Simulation summary

Sm-type yttrium | DFT (r2SCAN) | partial DOS of Y 4d states at E_F per eV and Y atom: 0.68
LuThPt₂ (#38) | DFT (r2SCAN) | partial DOS of Lu 5d states at E_F per eV and Lu atom: 0.70 | partial DOS of Lu 4f states at E_F per eV and Lu atom: 0.002 | partial DOS of Th 6d states at E_F per eV and Th atom: 0.95 | partial DOS of Th 5f states at E_F per eV and Th atom: 0.28 | partial DOS of Pt 5d states at E_F per eV and Pt atom: 0.12
SrAu3Ga5 (Cmcm) | DFT (r2SCAN) | partial DOS of Sr 4d states at E_F per eV and Sr atom: 0.30 | partial DOS of Au 5d states at E_F per eV and Au atom: 0.074 | partial DOS of Ga 4s states at E_F per eV and Ga atom: 0.058 | partial DOS of Ga 4p states at E_F per eV and Ga atom: 0.25
YWN₂ (#62) | DFT (r2SCAN) | partial DOS of Y 4d states at E_F per eV and Y atom: 0.026 | partial DOS of W 5d states at E_F per eV and W atom: 0.13 | partial DOS of N 2p states at E_F per eV and N atom: 0.030
MgAgBi (#160) | r2SCAN+rVV10 | partial DOS of Ag 4d states at E_F per eV and Ag atom: 0.033 | partial DOS of Bi 6s states at E_F per eV and Bi atom: 0.010 | partial DOS of Bi 6p states at E_F per eV and Bi atom: 0.41
YRhAg₂ (#123) | DFT (r2SCAN) | partial DOS of Y 4d states at E_F per eV and Y atom: 0.21 | partial DOS of Rh 4d states at E_F per eV and Rh atom: 0.16 | partial DOS of Ag 4d states at E_F per eV and Ag atom: 0.044
VRhSi (#62) | DFT (r2SCAN) | partial DOS of V 3d states at E_F per eV and V atom: 1.39 | partial DOS of Rh 4d states at E_F per eV and Rh atom: 0.43 | partial DOS of Si 3p states at E_F per eV and Si atom: 0.20
Sc₅Zn₂Bi (#140) | DFT (r2SCAN) | partial DOS of Sc 3d states at E_F per eV and Sc atom: 0.96 | partial DOS of Zn 3d states at E_F per eV and Zn atom: 0.027 | partial DOS of Bi 6s states at E_F per eV and Bi atom: 0.005 | partial DOS of Bi 6p states at E_F per eV and Bi atom: 0.035
BaNi₅Sb₂ (#71) | DFT (r2SCAN) | partial DOS of Ba 5d states at E_F per eV and Ba atom: 0.39 | partial DOS of Ni 3d states at E_F per eV and Ni atom: 0.99 | partial DOS of Sb 5s states at E_F per eV and Sb atom: 0.042 | partial DOS of Sb 5p states at E_F per eV and Sb atom: 0.51
Fe2Pd9Sn (P4/mmm) | DFT (r2SCAN) | partial DOS of Fe 3d states at E_F per eV and Fe atom: 0.25 | partial DOS of Pd 4d states at E_F per eV and Pd atom: 0.41 | partial DOS of Sn 5s states at E_F per eV and Sn atom: 0.091 | partial DOS of Sn 5p states at E_F per eV and Sn atom: 0.23
Co3RuIr12 (P4/mmm) | DFT (r2SCAN) | partial DOS of Co 3d states at E_F per eV and Co atom: 0.85 | partial DOS of Ru 4d states at E_F per eV and Ru atom: 0.81 | partial DOS of Ir 5d states at E_F per eV and Ir atom: 0.72
CaAuZn₃ (#63) | DFT (r2SCAN) | partial DOS of Ca 3d states at E_F per eV and Ca atom: 0.60 | partial DOS of Au 5d states at E_F per eV and Au atom: 0.061 | partial DOS of Zn 3d states at E_F per eV and Zn atom: 0.007
LaScIr₂Ga₂ (#164) | DFT (r2SCAN) | partial DOS of La 5d states at E_F per eV and La atom: 0.60 | partial DOS of La 4f states at E_F per eV and La atom: 0.11 | partial DOS of Sc 3d states at E_F per eV and Sc atom: 0.76 | partial DOS of Ir 5d states at E_F per eV and Ir atom: 0.49 | partial DOS of Ga 4s states at E_F per eV and Ga atom: 0.043 | partial DOS of Ga 4p states at E_F per eV and Ga atom: 0.78
Ba₈Ru₃N₈ (#12) | DFT (r2SCAN) | partial DOS of Ba 5d states at E_F per eV and Ba atom: 0.53 | partial DOS of Ru 4d states at E_F per eV and Ru atom: 0.60 | partial DOS of N 2p states at E_F per eV and N atom: 0.18
Sc₅Cu₄Au (#123) | DFT (r2SCAN) | partial DOS of Sc 3d states at E_F per eV and Sc atom: 0.76 | partial DOS of Cu 3d states at E_F per eV and Cu atom: 0.10 | partial DOS of Au 5d states at E_F per eV and Au atom: 0.083
Sc₅RhPt₂ (#55) | DFT (r2SCAN) | partial DOS of Sc 3d states at E_F per eV and Sc atom: 0.73 | partial DOS of Rh 4d states at E_F per eV and Rh atom: 0.16 | partial DOS of Pt 5d states at E_F per eV and Pt atom: 0.15
TiIrCuZn (#119) | DFT (r2SCAN) | partial DOS of Ti 3d states at E_F per eV and Ti atom: 0.78 | partial DOS of Ir 5d states at E_F per eV and Ir atom: 0.29 | partial DOS of Cu 3d states at E_F per eV and Cu atom: 0.16 | partial DOS of Zn 3d states at E_F per eV and Zn atom: 0.012
BaMg₁₁Al (#12) | DFT (r2SCAN) | partial DOS of Ba 5d states at E_F per eV and Ba atom: 1.04 | partial DOS of Al 3p states at E_F per eV and Al atom: 0.47
Sc₆Sn₂O (#225) | DFT (r2SCAN) | partial DOS of Sc 3d states at E_F per eV and Sc atom: 0.66 | partial DOS of Sn 5s states at E_F per eV and Sn atom: 0.008 | partial DOS of Sn 5p states at E_F per eV and Sn atom: 0.14 | partial DOS of O 2p states at E_F per eV and O atom: 0.062
La₃MgC₄ (#12) | DFT (r2SCAN) | partial DOS of La 5d states at E_F per eV and La atom: 0.66 | partial DOS of La 4f states at E_F per eV and La atom: 0.12 | partial DOS of C 2p states at E_F per eV and C atom: 0.27
LiRh₃Si₂ (#164) | DFT (r2SCAN) | partial DOS of Rh 4d states at E_F per eV and Rh atom: 0.33 | partial DOS of Si 3p states at E_F per eV and Si atom: 0.17
Rh₅IrPt₆ (#71) | DFT (r2SCAN) | partial DOS of Rh 4d states at E_F per eV and Rh atom: 1.74 | partial DOS of Ir 5d states at E_F per eV and Ir atom: 1.53 | partial DOS of Pt 5d states at E_F per eV and Pt atom: 1.30
Y₃Pd₂PtSn₃ (#189) | DFT (r2SCAN) | partial DOS of Y 4d states at E_F per eV and Y atom: 0.43 | partial DOS of Pd 4d states at E_F per eV and Pd atom: 0.12 | partial DOS of Pt 5d states at E_F per eV and Pt atom: 0.15 | partial DOS of Sn 5s states at E_F per eV and Sn atom: 0.027 | partial DOS of Sn 5p states at E_F per eV and Sn atom: 0.20
cubic perovskite BaRuO3 (Pm-3m) | DFT (r2SCAN) | partial DOS of Ba 5d states at E_F per eV and Ba atom: 0.023 | partial DOS of Ru 4d states at E_F per eV and Ru atom: 0.81 | partial DOS of O 2p states at E_F per eV and O atom: 0.11
YZnAl (#12) | DFT (r2SCAN) | partial DOS of Y 4d states at E_F per eV and Y atom: 0.86 | partial DOS of Zn 3d states at E_F per eV and Zn atom: 0.013 | partial DOS of Al 3p states at E_F per eV and Al atom: 0.26
YRh2Ge2 (P4/nmm) | DFT (r2SCAN) | partial DOS of Y 4d states at E_F per eV and Y atom: 0.75 | partial DOS of Rh 4d states at E_F per eV and Rh atom: 0.44 | partial DOS of Ge 4s states at E_F per eV and Ge atom: 0.048 | partial DOS of Ge 4p states at E_F per eV and Ge atom: 0.37
TiW (#38) | DFT (r2SCAN) | partial DOS of Ti 3d states at E_F per eV and Ti atom: 1.05 | partial DOS of W 5d states at E_F per eV and W atom: 0.54
Sc₆ZrAl (#65) | DFT (r2SCAN) | partial DOS of Sc 3d states at E_F per eV and Sc atom: 0.88 | partial DOS of Zr 4d states at E_F per eV and Zr atom: 0.91 | partial DOS of Al 3p states at E_F per eV and Al atom: 0.33
YCuPH (#129) | DFT (r2SCAN) | partial DOS of Y 4d states at E_F per eV and Y atom: 0.031 | partial DOS of Cu 3d states at E_F per eV and Cu atom: 0.026 | partial DOS of P 3p states at E_F per eV and P atom: 0.062 | partial DOS of H 1s states at E_F per eV and H atom: 0.00
Mg3Ag4In2Ga2 (P-3m1) | DFT (r2SCAN) | partial DOS of Ag 4d states at E_F per eV and Ag atom: 0.056 | partial DOS of In 5s states at E_F per eV and In atom: 0.098 | partial DOS of In 5p states at E_F per eV and In atom: 0.54 | partial DOS of Ga 4s states at E_F per eV and Ga atom: 0.065 | partial DOS of Ga 4p states at E_F per eV and Ga atom: 0.61
La4GeTeS2 (P2/m) | r2SCAN+rVV10 | partial DOS of S 3p states at E_F per eV and S atom: 0.048
ordered Mg₀.₅Zn₂.₅Au₂ (#12) | DFT (r2SCAN) | partial DOS of Au 5d states at E_F per eV and Au atom: 0.048 | partial DOS of Zn 3d states at E_F per eV and Zn atom: 0.005